Computed values

At the HISS level, oxygen vacancy near the a-Al2O3/a-SiO2 interface (0.6 Å into the a-Al2O3 from interface 1) (remark: one site in one model; a metastable level in HSE06; a lower structure may be missing; the same calculation in HSE06 missed its lab check) shows a +2/+1 trap level above the valence band edge of amorphous Al2O3 of 3.98 eV.